tetragonal V₇Rh in I4/mmm
functional: HSE12
mean density of states in a window of roughly ±0.4 eV centred on E_F: 0.651 states/eV per atom

cubic Ag₃Te in Pm3̄m, Au dopant on an Ag site, 1 of 24 replaced
functional: HSE03
mean density of states in a window of roughly ±0.4 eV centred on E_F: 0.198 states/eV per atom

Ti6MoFe in I4/mmm
functional: r2SCAN+SOC
mean density of states in a window of roughly ±0.4 eV centred on E_F: 1.296 states/eV per atom

orthorhombic Sc₆Rh₅Ge in Immm, neutral Rh vacancy (site 1 of 3), 24-site supercell
functional: r2SCAN-L
mean density of states in a window of roughly ±0.4 eV centred on E_F: 0.513 states/eV per atom

orthorhombic TiHf₂NbO₈ in Pmm2, neutral O vacancy (site 6 of 8), 24-site supercell
functional: HSE
mean density of states in a window of roughly ±0.4 eV centred on E_F: 0.151 states/eV per atom

orthorhombic V₅Au in Cmmm
functional: GGA-PBEsol
mean density of states in a window of roughly ±0.4 eV centred on E_F: 1.019 states/eV per atom

trigonal InSnBi in P3m1, neutral Sn vacancy, 27-site supercell
functional: OFR2
mean density of states in a window of roughly ±0.4 eV centred on E_F: 0.531 states/eV per atom

La2YPt2 in P4/mbm, neutral O interstitial, 30-atom cell
functional: GGA-PBEsol
mean density of states in a window of roughly ±0.4 eV centred on E_F: 0.872 states/eV per atom

tetragonal Rh₂NiGa₃ in P4/mmm, Zn dopant on a Ga site (14-fold site), 1 of 12 replaced
functional: r²SCAN
mean density of states in a window of roughly ±0.4 eV centred on E_F: 0.399 states/eV per atom

D019 MoCo3 in P63/mmc, Bi substituting for Co, 1 in 18
functional: HSE
mean density of states in a window of roughly ±0.4 eV centred on E_F: 0.459 states/eV per atom
spin polarization ratio near the Fermi energy: 2.42 %
total spin moment m_s of the cell: 32.17 μB
max. atomic spin moment m_s: 1.995 μB

orthorhombic Sc₂Zn₃Si in Fmmm
functional: r2SCAN+D3(BJ)-ATM
mean density of states in a window of roughly ±0.4 eV centred on E_F: 0.515 states/eV per atom

tetragonal Ta₂MoRh₉ in P4/mmm, neutral Ta vacancy, 48-site supercell
functional: r2SCAN+SOC
mean density of states in a window of roughly ±0.4 eV centred on E_F: 0.652 states/eV per atom

rock-salt TiN in Fm-3m, Re substituting for Ti, 1 in 16
functional: TPSS
mean density of states in a window of roughly ±0.4 eV centred on E_F: 0.445 states/eV per atom

hexagonal YScCTe in P6₃mc
functional: GGA-PBEsol
mean density of states in a window of roughly ±0.4 eV centred on E_F: 0.249 states/eV per atom

monoclinic CsKPb₂Bi₂ in Cm, As dopant on a Bi site, 1 of 12 replaced
functional: HSE
mean density of states in a window of roughly ±0.4 eV centred on E_F: 0.056 states/eV per atom

CsCl-type RhIn in Pm3̄m, Ta dopant on a Rh site, 6.25% Ta substitution
functional: LDA
mean density of states in a window of roughly ±0.4 eV centred on E_F: 0.550 states/eV per atom